Formula; Space group; System; Theory; Remark; Result; measured
Au; Im-3m; (311) surface, 12.2 Å film; LDA (VWN); doubtful: it includes the strain energy of another functional's geometry; surface formation energy 1.1 J m-2; Au (Fm-3m): mean surface energy = 1.41 J/m² (at melting point, in vacuum, zero creep)
Zn2SnGeO6; R3, #146; -; DFT-r2SCAN; -; V/N 10 Å3/atom; -
Li2AgAsS4; I-42m, #121; -; MACE-MPA-0+D3(BJ) (machine-learned potential); without LO-TO splitting; top zone-centre optical mode 415 cm⁻¹; -
TiFeSi; P-62m, #189; Si_Ti^×, 27-atom cell; DFT-r2SCAN; doubtful; "average outward breathing displacement of the defect's nearest neighbours -0.061 Å; maximum host-atom displacement 0.390 Å"; -